First-principles data

According to HSE06, CaPoF6 in P-1 has a formation energy of -2.91 eV/atom. At the HSEsol level, CuPS in No. 36 shows a formation energy of -0.32 eV/atom. At the PBE level, PtIr3La2Si4 in No. 115 shows a formation energy of -1.01 eV/atom. At the PBE level, WBeN2 in No. 160 shows a formation energy of -0.76 eV/atom.